We ran r2SCAN on Al2Ni2Si (space group P-3m1, #164) and found that its magnetic moment per atom is 0.00 Bohr magnetons per atom. When LiWSbO6 (space group P312) is calculated with r2SCAN+rVV10, the magnetic moment per atom is 0.00 Bohr magnetons per atom. When BaNH (space group Pnma) is calculated with r2SCAN, the magnetic moment per atom is 0.00 Bohr magnetons per atom. We ran r2SCAN on CuMg2As2 (space group P3m1, #156) and found that its magnetic moment per atom is 0.00 Bohr magnetons per atom. When Pb5Rh3Cs2 (space group R-3m, #166) is calculated with PBE, the magnetic moment per atom is 0.00 Bohr magnetons per atom. We ran r2SCAN on Nb10Ge7 (space group P-31m, #162) and found that its magnetic moment per atom is 0.00 Bohr magnetons per atom. We ran r2SCAN on NiPrAs2 (space group P4/nmm, #129) (remark: 4f moments left out) and found that its magnetic moment per atom is 0.00 Bohr magnetons per atom. When GaPd2Mg (space group Fm-3m, #225) is calculated with r2SCAN, the magnetic moment per atom is 0.00 Bohr magnetons per atom. When NiAcGe2 (space group Pmmn, #59) is calculated with r2SCAN, the magnetic moment per atom is 0.00 Bohr magnetons per atom. When In3Pd4Cs2 (space group P-3m1, #164) is calculated with r2SCAN+rVV10, the magnetic moment per atom is 0.00 Bohr magnetons per atom. We ran r2SCAN+rVV10 on LiBO2 (space group I-42d) and found that its magnetic moment per atom is 0.00 Bohr magnetons per atom. When KTaB2O6 (space group R-3, #148) is calculated with r2SCAN+rVV10, the magnetic moment per atom is 0.00 Bohr magnetons per atom. When GdB2C2 (space group P4/mbm, #127) is calculated with r2SCAN, the magnetic moment per atom is 0.00 Bohr magnetons per atom. When ZrMg4Pr (space group P4/nmm, #129) is calculated with r2SCAN (remark: 4f moments left out), the magnetic moment per atom is 0.00 Bohr magnetons per atom. When Be2Ni2La (space group I4/mmm, #139) is calculated with r2SCAN, the magnetic moment per atom is 0.00 Bohr magnetons per atom. When Pd4Ba5As4 (space group Immm, #71) is calculated with r2SCAN, the magnetic moment per atom is 0.00 Bohr magnetons per atom.